Calculated properties

We ran r²SCAN on hexagonal CoBaO3 and found that its bulk elastic modulus is 101 GPa.

When AgI (P63mc) is measured, the shear modulus is 4.4 GPa (β) and the Young's modulus is 12 GPa (β). We ran r²SCAN on beta-AgI [P63mc, #186] and found that its shear modulus G is 5 GPa and its E-modulus is 14 GPa.

We ran r²SCAN on GaV3O9 [C2/c] and found that its shear modulus G is 30 GPa and its E-modulus is 74 GPa.

We ran r2SCAN+rVV10 on RbNaNb2Se4 [P21/m] and found that its magnetic moment per atom is 0.00 μB/atom.